Calculated properties

formula, symmetry, theory, result
Ca2Bi2SbPO8, Cm, r²SCAN, average distance from Sb to its 3 nearest neighbors 2.038 Å; average distance from P to its 3 nearest neighbors 1.814 Å
Zn12Sb5As3O24, "P1, triclinic", GGA-PBEsol, average distance from Sb to its 3 nearest neighbors 1.967 Å
Sb3AsTe3, Pm, rev-vdW-DF2, average distance from Sb to its 3 nearest neighbors 2.967 Å; average distance from As to its 3 nearest neighbors 2.815 Å